Within PET-MAD-S 1.6 (machine-learned potential), the (10-10) surface of Pt2Al3 (space group P-3m1) (film 3.6 angstroms in thickness) is found to have a γ_surf of 2.1 J m⁻².
Within DFT-PBE, the (001) surface of NaCl-type CdS (film 13.5 angstroms in thickness) (remark: doubtful: the gap is so narrow that the bands may be crossed or inverted) is found to have a calculated smallest valence-to-conduction band gap at the same k-point of 1.542 eV. When bulk CdS (P63mc) is measured, the band gap is 2.4 eV (bulk).
Within DFT-PBE, the (11-20) surface of InGaAsSb (space group R3m) (8.8 Å film) is found to have a γ_surf of 0.3 J m⁻².
An ultrathin sheet of HfSSe (space group P3m1) (thickness of 2 layers) was studied in DFT-HSE06 (remark: doubtful), where its ionization potential equals 6.2 eV.
Within DFT-PBE, the (110) surface of half-Heusler NiMnSb (film 8.3 angstroms in thickness) is found to have a vacuum work function of 4.4 eV.
Pb2MoWO8 (space group I-4) was studied in DFT-r2SCAN, where its vt (polycrystal) equals 1.869 km s⁻¹ and its Debye characteristic temperature from elastic data equals 253.4 K.
SnSi2Ge3 (space group Cm) was studied in DFT-PBEsol, where its a-axis lattice constant equals 7.023 Å, its cell parameter along the b axis equals 12.14 Å and its c equals 4.044 Å.
A neutral Ga vacancy defect (4-fold site) in GaAlNAs (space group P3m1) (32-atom cell, chemical potentials of the pure elements) was studied in PET-MAD-S 1.6 (machine-learned potential), where its defect formation energy equals 0.9 eV.
O substituting for N (site 5 of 8) in GeSi2N4 (space group Pm) (1 in 16) was studied in DFT-PBE, where its a-axis lattice constant equals 7.820 Å, its cell parameter along the b axis equals 2.982 Å, its c equals 7.876 Å, its average distance from the dopant site to its 3 nearest neighbors equals 1.886 Å and its relative change in mean atomic volume equals 1.315 %.
Within rev-vdW-DF2, HfZrTiSe6 (space group R3) is found to have a formation enthalpy of -1.3 eV/atom.
A (001) film of ZrO2 (about 8 Å thick, with Se for the outermost O) was studied in DFT-HSE06, where its electron affinity equals 4.7 eV.
Within HSE06@PBE, the (001) surface of monoclinic MgWO4 (film 10.0 angstroms in thickness) is found to have an electron affinity of 3.5 eV.
Within DFT-PBEsol, In2GaPAs2 (space group Imm2) (remark: without LO-TO splitting) is found to have a maximum zone-center phonon frequency (no LO-TO splitting) of 315 cm^-1.
The (11-20) surface of In3AlN4 (space group P3m1) (film 3.4 angstroms in thickness) was studied in DFT-PBE, where its electron affinity equals 4.2 eV.
Within DFT (LDA), the (100) surface of La3Sn7 (space group Cmmm) (film 6.8 angstroms in thickness) is found to have a mean NN distance of 3.151 Å, a distance between the top and bottom atomic planes of the slab of 4.817 Å and a separation of the closest pair of atoms of 2.869 Å.
Within mBJ, P replacing O in LiAlC2O6 (space group R-3) (1 of 24 replaced) is found to have a calculated occupied-unoccupied gap of 3.798 eV.
An ultrathin sheet of HfTiN2Cl2 (space group P21/m) (1 layer thick) was studied in PBE+D3(BJ), where its formation enthalpy equals -1.7 eV/atom.
A neutral Mg vacancy defect (site 2 of 2) in Mg2GeHfO6 (space group R3) (calculated in a cell of 40 atoms) was studied in r2SCAN+rVV10, where its total magnetic moment per cell equals 2 Bohr magnetons and its largest on-site spin moment equals 0.337 Bohr magnetons.
Within DFT-PBE, the (001) surface of CrB-type NiB (film 7.4 angstroms in thickness) is found to have a density of states within about 0.2 eV of the Fermi energy of 0.341 states/eV per atom.
A neutral Zr vacancy defect (3-fold site) in Zr2S3Te (space group P3m1) (calculated in a cell of 24 atoms) was studied in r2SCAN+D3(BJ)-ATM+SOC (remark: doubtful), where its density of states within about 0.4 eV of the Fermi energy equals 0.364 states/eV per atom.
Within SevenNet-0+D3(BJ) (machine-learned potential), the (001) surface of TiSiO4 (space group P2/c) (4.5 Å film) is found to have a γ_surf of 1.4 J m⁻².
The (11-20) surface of NaBeAs (space group P63/mmc) (film 5.7 angstroms in thickness) was studied in LAK, where its calculated band gap Eg equals 1.6 eV.
The (001) surface of Ni3Al4 (space group C2/m) (13.7 Å film) was studied in RPBE (remark: doubtful: it includes the strain energy of another functional's geometry), where its γ_surf equals 1.3 J m⁻².
Within Tersoff (force field), a sheet of BC15 (close pair) is found to have a defect–defect interaction energy (negative if attractive) of 1.402 eV.
LiCd (space group Fd-3m) was studied in BLYP, where its density of states within about 0.2 eV of the Fermi energy equals 0.312 states/eV per atom and its Fermi velocity averaged over the Fermi surface equals 10.55 10⁵ m/s.
Within DFT-PBEsol, an ultrathin sheet of Cr2IBr5 is found to have a magnetic moment of 0.8 μB/atom.
Within PBE0@PBE, CaMgO4 (space group P21/c) is found to have a calculated band gap Eg of 6.6 eV.
ZrAsBr (space group P3m1) was studied in PW91, where its calculated band gap Eg equals 1.3 eV.
SnPbSi4C3Ge3 (space group Cm) was studied in PET-OMat-S (machine-learned potential), where its formation enthalpy equals 0.5 eV/atom.
Se substituting for S (site 2 of 5) in a sheet of Hf2Zr3S10 (1 in 20) was studied in DFT-r2SCAN, where its electron affinity equals 5.2 eV.
Within PBE+D3(BJ), an ultrathin sheet of PTeAsSe2 (space group Cm) (thickness of 2 layers) is found to have a calculated smallest valence-to-conduction band gap at the same k-point of 0.359 eV.
The (11-20) surface of PbCdSeTe (space group R3m) (film 8.7 angstroms in thickness) was studied in LAK, where its electron affinity equals 3.2 eV.